Crystal; Symmetry; System; Functional; Remark; Result
GaAlAsSb; R3m; at 1 GPa; r2SCAN; -; calculated energy band gap 0.76 eV
ZrS2; -; sheet, on the lattice of TiS2; PBE; -; electron affinity χ 5.65 eV
MgV2O6; C2/m; at 2.5 GPa; PBE; doubtful; CBM effective mass 2.41 m_e
CoPtSi₂Ge₂; R-3m, No. 166; -; PET-OMat-S (machine-learned potential); -; lowest zone-centre optic mode frequency (negative when imaginary) 67.84 cm^-1
CdSeMoO₆; -; 2D sheet, strained -1.5% along both in-plane axes; WC; -; "reciprocal of the direction-averaged inverse hole effective mass 2.215 m_e; elastic strain energy 2.799 meV/atom; mean normal membrane stress (tension positive) -2.049 N/m"
MnFePt₂; Pmmm, No. 47; -; PBEsol; -; "electronic density of states near the Fermi level (within about 0.4 eV) 0.654 states/eV per atom; largest atomic spin magnetic moment 3.402 μB"
Li4Au3Cu3Ge2; Cm; +3.6% biaxial strain in the (010) plane; PBE; -; calculated energy band gap 0.00 eV
Hf₄N₃; I4/mmm, No. 139; +1% biaxial strain parallel to (001); r2SCAN+D3(BJ); -; average volume per atom 13.3 Å³ per atom